Calculations on rhombohedral PbSnSe2 (space group R3m) with rev-vdW-DF2 (remark: doubtful: the gap is so narrow that the bands may be inverted) yield an electron effective mass of 0.34 electron masses.